PET-MAD (a learned potential) run on a Σ3 twist (110) grain boundary in Mo with C in hole 1 and C in hole 2 finished: segregation energy normalized by the number of defects = -1.18 eV, grain-boundary energy γGB = -1.14 J/m2, grain boundary expansion = 0.427 angstrom
PET-MAD (a learned potential) run on a Σ13(320) grain boundary in Cu with C in hole 2 and O in hole 3 and C for its roomy atom, in a 2-fold cell finished: segregation energy normalized by the number of defects = -0.953 eV, grain boundary expansion = 0.702 angstrom
PET-MAD (a learned potential) run on a Σ11(332) grain boundary in Cu with S for its roomy atom and its tight atom taken out finished: segregation energy normalized by the number of defects = -0.646 eV, grain boundary expansion = 0.769 angstrom
PET-MAD (a learned potential) run on (101̄5) grain boundary in ruthenium with carbon occupying interstitial position 2 finished: segregation energy normalized by the number of defects = -1.27 eV, grain boundary expansion = 0.278 angstrom
PET-MAD (a learned potential) run on Ir Σ7(111) twist grain boundary with O at interstitial site 1 finished: segregation energy normalized by the number of defects = -0.0861 eV, grain-boundary energy γGB = 0.801 J/m2, grain boundary expansion = 0.235 angstrom
PET-MAD (a learned potential) run on a Σ5(210) grain boundary in Ir with P in hole 1 and S in hole 2 finished: segregation energy normalized by the number of defects = -1.59 eV, grain boundary expansion = 2.11 angstrom
PET-MAD (a learned potential) run on a (10-12) grain boundary in Ru with O in hole 1, in a 2-fold cell finished: segregation energy normalized by the number of defects = -0.543 eV, grain-boundary energy γGB = 0.485 J/m2, grain boundary expansion = 0.260 angstrom
PET-MAD (a learned potential) run on a Σ5(310) grain boundary in Mo with O in hole 1 and S in hole 2 and C for its tight atom finished: segregation energy normalized by the number of defects = -1.28 eV, grain boundary expansion = 1.68 angstrom
r2SCAN (VASP, on a learned potential's structure, cutoff ev: 450, mesh ang: 56) run on a Σ11(113) grain boundary in Cu with its tight atom taken out, in a 2-fold cell finished: segregation energy normalized by the number of defects = -0.0147 eV, grain-boundary energy γGB = 1.23 J/m2
PET-MAD (a learned potential) run on second form of the Σ = 27 (115) CSL boundary in iridium with silicon inserted in cavity no. 1 finished: segregation energy normalized by the number of defects = -1.16 eV, grain-boundary energy γGB = 0.549 J/m2, grain boundary expansion = 0.711 angstrom
r2SCAN run on Σ9(221) Cu with C_i at GB sites 2 and 3 plus C_Cu at the loose GB site finished: segregation energy normalized by the number of defects = -1.06 eV, grain-boundary energy γGB = -1.79 J/m2, grain boundary expansion = 1.15 angstrom
PET-MAD (a learned potential, grain ang: 18, relaxed ang: 13) run on a Σ27(115) grain boundary in Cu with C in hole 1 and S for its roomy atom and its tight atom taken out finished: segregation energy normalized by the number of defects = -0.397 eV, grain-boundary energy γGB = 0.775 J/m2, grain boundary expansion = 1.74 angstrom